Computed values

Calculations on the (010) facet of orthorhombic Sc2B3C [Pmma] with DFT-r2SCAN yield a work function of 3.26 eV.
With DFT-r2SCAN, we obtain for KW3Si6N12 [P-62m] a theoretical density of 5.02 g/cc, a formation energy ΔEcp relative to the most competing phases of 26 meV atom⁻¹, a cohesive energy of the solid of 6.05 eV atom⁻¹ and a density of states at the Fermi level of 0.09 per eV per atom.
Calculations on the (102) surface of TlGa3N4 [I-42m] with DFT-r2SCAN yield an E_surf of 1.62 J/m2.
With DFT-r2SCAN, we obtain for monoclinic CsAg2PaTe4 [C2/m] a total magnetic moment per atom of 0.00 Bohr magnetons per atom.